First-principles data

formula  case  theory  remark  result
amorphous SiO2 with 4.1 OH per nm²  reaction O-[C5H13O2Si]* + Hf(MeCp)2Me(OMe) → O-Hf(MeCp)2(OMe)* + [C5H13O2Si]Me (Hf(MeCp)2Me(OMe) = methoxo(methyl)bis(methylcyclopentadienyl)hafnium) at a full inhibitor layer of trimethoxy(propyl)silane (bound by Si(nPr)(OMe)3 + H* → SiC5H13O2* + CH4O; 2.8 per nm²), 1.45 nm² cell, gas at 10 Pa  transition-state theory on ωB97M-V//r2SCAN+rVV10  not checked against measurements; from a constrained structure, not a true saddle; one patch of a glass that a learned potential made; the slab has a lower form; with estimated vibrations  activation energy of the reaction from the adsorbed state, from the local Arrhenius slope at 250 °C 3.69 eV; log10 of the forward rate constant from the adsorbed state (s⁻¹) at 250 °C -24.4; decadic logarithm of the reaction probability per incident molecule at 250 °C -36.3
clean Cu(111) surface  reaction [CH3S]* + Ru(tmm)(CO)3 → [CH3S]Ru(tmm)(CO)2* + CO (Ru(tmm)(CO)3 = tricarbonyl(trimethylenemethane)ruthenium) at a full inhibitor layer of methanethiol (bound by MeSH → CH3S* + ½ H2; 6.1 per nm²), less one molecule per cell,, 1.48 nm² cell, gas at 10 Pa  transition-state theory on optB88-vdW//r2SCAN+rVV10  not checked against measurements; an unconfirmed saddle; with estimated vibrations  activation energy of the reaction from the adsorbed state, from the local Arrhenius slope at 250 °C 1.74 eV; log10 of the forward rate constant from the adsorbed state (s⁻¹) at 250 °C -3.8; decadic logarithm of the reverse reaction rate constant, k in s⁻¹, at 250 °C 3.8; decadic logarithm of the reaction probability per incident molecule at 250 °C -13.5